Simulation summary

Within DFT-r2SCAN, a freestanding [110]-oriented nanowire, 1.32 nm in diameter, of CoSi2 (Fm-3m) (41-atom Co14Si27 repeat unit, competing spin configuration, largest moment 0.33 μB, sum of moments 0.5 μB) (remark: magnetic here, unlike the bulk, perhaps spuriously; functionals differ widely on its moments; its moments gain little, and may vanish with more k-points) is found to have an E − E_ref per 41-atom cell (ref. = spin state with local moments up to 0.07 μB and a summed moment of 0.02 μB) of 0.006 eV.